Computed values

ZrPtSe$_{2}$Te$_{2}$ (P3m1, no. 156), Sb-for-Se substitution (next to 3 Zr), 1 in 8 by HSE06+D3(BJ) -> density of states within about 0.4 eV of the Fermi level 0.171 states/eV per atom